DFT results

According to PBEsol ΔSCF on r²SCAN+rVV10 geometries, a C atom (bonded to 3 H and C; 2.8 Å above the adsorbate-free surface's top heavy atom) of intact adsorbed SiMe3(NEt2) on surface of dried amorphous SiO₂, with exposed Si atoms under strain and 1.4 free OH per square nanometre (θ = 0.69 nm⁻²) (remark: not checked against measurements; one small patch, and a learned potential made the glass; the surface is metastable, as it has a lower form) has a core-level C 1s binding-energy shift (relative to C bonded to 3 H and C in gaseous SiMe3(NEt2)) of 1.09 eV. According to HSE06 ΔSCF on r²SCAN geometries, a N-for-O substitution next to a Ge-for-Zr substitution in baddeleyite (zirconia) (charge -1, on the O site with 4 Zr at 2.15 to 2.27 Å, atom: N with 1 Ge at 1.87 Å and 3 Zr at 2.23 to 2.42 Å, part of the defect) (remark: such values missed their lab check) has a N 1s XPS chemical shift vs. N on the O site (q = -1) of 0.75 eV. At the one-shot HSE06 on r²SCAN+rVV10 orbitals and geometries level, a free-standing (001) film of 7 cation layers cut from monoclinic (P21/c) Hf0.5Zr0.5O2 (Hf and Zr in alternate planes, bare) (remark: not checked against measurements; the k-mesh can miss a band edge) shows an ionization energy (IE) on the side with the higher vacuum energy of 8.08 eV, a lower of the two faces' vacuum levels minus the valence band edge energy of 7.96 eV, a higher-vacuum-level-side electron affinity of 3.01 eV, an electron affinity of the surface with the lower vacuum level of 2.90 eV and a computed band gap (counting any surface states) of 5.1 eV. According to transition-state theory on r²SCAN+rVV10, one triplet O2 molecule in hydrogenated amorphous SiCN with 21 atomic percent hydrogen (simulated as Si₄₆N₃₂C₂₆H₂₈) (in the ring of 8 Si, 4 C and 4 N atoms forming one cell's bottleneck, centered 1.68 Å from the closest atom of the undeformed glass, with a closest contact of 1.87 Å between O and H) (remark: not checked against measurements; the glass is a bond-switching model; the search can miss sites where the gas takes an electron or reacts; for the intact gas, which may also react with the glass; uncertain by an order of magnitude or more; a real film may be far more permeable) has a log₁₀[P/(mol m⁻¹ s⁻¹ Pa⁻¹)] (that cell, dilute gas, 25 °C) of -35.4, a log₁₀[P/(mol m⁻¹ s⁻¹ Pa⁻¹)] (that cell, dilute gas, 200 °C) of -28.0 and a log₁₀[P/(mol m⁻¹ s⁻¹ Pa⁻¹)] (that cell, dilute gas, 400 °C) of -24.2. At the rev-vdW-DF2 level, SiHOC(CH3)(CHC(CH3)(O)) adsorbed on Ir(111) (remark: this method missed its lab check) shows a formation energy relative to CH₄(g), H₂O(g), SiH₄(g) and H₂(g) of 1.81 eV. At the LDA on r²SCAN+rVV10 geometries level, a free-standing (001) film of 6 cation layers cut from β (C2/m) Ga2O3 (indexed on a 12.2 × 3.0 × 5.8 Å cell, at +2% biaxial strain, bare) (remark: not checked against measurements) shows a surface energy γ (mean of both faces, relative to the equally strained crystal) of 1.5 J/m², an energy relative to the bulk β (C2/m) phase without strain of 349.8 meV per cation, an energy of the equally strained crystal that it was cut from relative to the bulk β (C2/m) phase without strain of 39.4 meV per cation and an unsigned vacuum potential jump ΔV_vac between opposite faces of 0.01 eV. At the optB88-vdW//r²SCAN+rVV10 level, the reaction [O]* + MoO2Cl2 → Cl* + [O]MoO2Cl* at a full inhibitor layer of pivalic acid (bound by tBuCOOH → C5H9O* + O* + ½ H2; 2.6 per nm²) on bare (110) face of molybdenum (cell footprint 1.54 nm²) (remark: not checked against measurements) shows an energy change of reaction from isolated reactants to adsorbed products of -1.13 eV and a ΔEr for non-interacting reactants going to non-interacting products of 3.05 eV. At the rev-vdW-DF2 on r²SCAN+rVV10 geometries level, isolated Cu atom on substrate-free 1H-WSe₂ single layer with a through-thickness Se divacancy, one Se atom missing from each face at the same lateral site (remark: not checked against measurements) shows a penetration barrier through the sheet from the landing site of 2.45 eV.